Simulation summary

α-cristobalite SiO₂(101) with a single-silanol density of 4.9 nm⁻², band of the wag of NH2 bonded to N and Ru (mixed with the N-N stretch of NH2 bonded to N and Ru; skeletal bend at Ru bonded to two N and two O; one mode per cell) at the reacting site after the step O-Ru(EtCp)* + N2H4 → O-Ru(NHNH2)* + EtCpH (earlier: Ru(EtCp)(dmpd) binds at O-H and loses dmpd as Hdmpd; dmpd = 2,4-dimethylpentadienyl), cell covering 1.6 square nanometres / r2SCAN+rVV10 (remark: the product may have lower forms) / relative weight of the specified vibration in the band: 37 %